Computed values

Compound & Case & Method & Remark & ΔE_diss(0 K) [eV] \\
\hline
the gas-phase dissociation SeH(vinyl) → SeH + C2H3 & - & ωB97M-V//ωB97X-D3(BJ) & not checked against measurements & 3.06 \\
the gas-phase dissociation CH2ClI → CHClI + H & - & ωB97M-V//ωB97X-D3(BJ) & not checked against measurements & 4.07 \\
the gas-phase dissociation Ru(allyl)I → RuI + allyl & - & PBE0-D3(BJ)//ωB97X-D3(BJ) & not checked against measurements & 3.13 \\
gas-phase atomization of PI to P + I & - & CCSD(T)//ωB97X-D3(BJ) & not checked against measurements & 2.01 \\
CF3CHFCF3(g) dissociating to CF3CHF(g) and CF3(g) & parent molecule: 1,1,1,2,3,3,3-heptafluoropropane & PBE0-D3(BJ)//ωB97X-D3(BJ) & not checked against measurements & 3.72 \\
the gas-phase dissociation SMe → H2CS + H & parent molecule: methanethiyl radical & PBE0-D3(BJ)//ωB97X-D3(BJ) & not checked against measurements & 2.33 \\
gas-phase dissociation Si(nBu)F2 → SiF2 + nBu & - & B2GP-PLYP-D3(BJ)//ωB97X-D3(BJ) & not checked against measurements & 1.67 \\
the gas-phase dissociation Ge(SiH3)3 → Ge(SiH3)2 + SiH3 & - & ωB97M-V//ωB97X-D3(BJ) & not checked against measurements & 2.31 \\
the gas-phase dissociation RuMe(CO)2 → RuMe(CO) + CO & - & ωB97M-V//ωB97X-D3(BJ) & not checked against measurements & 1.54 \\
the gas-phase dissociation AlFCl → AlF + Cl & - & PBE0-D3(BJ)//ωB97X-D3(BJ) & not checked against measurements & 3.00 \\
Rh(CO)(NH3)(g) dissociating to Rh(NH3)(g) and CO(g) & - & B2GP-PLYP-D3(BJ)//ωB97X-D3(BJ) & not checked against measurements & 2.90 \\
dissociation of BF(NH2) into B(NH2) and F in the gas phase & - & CCSD(T)//ωB97X-D3(BJ) & not checked against measurements & 5.47 \\
the gas-phase dissociation acac → CH3C(O)CHCO + CH3 & parent molecule: the neutral radical of the acetylacetonato ligand & r2SCAN-D4//ωB97X-D3(BJ) & not checked against measurements & 1.12 \\
gas-phase dissociation Nb(NtBu)(OH)2 → Nb(OH)2 + NtBu & - & r2SCAN-D4//ωB97X-D3(BJ) & not checked against measurements & 5.07 \\
gas-phase dissociation SiMe2(NC4H8) → SiMe(NC4H8) + CH3 & ligand: pyrrolidino & PBE0-D3(BJ)//ωB97X-D3(BJ) & not checked against measurements & 2.17 \\
dissociation of MoF3(NH2) into MoF2(NH2) and F in the gas phase & - & B2GP-PLYP-D3(BJ)//ωB97X-D3(BJ) & not checked against measurements & 4.57 \\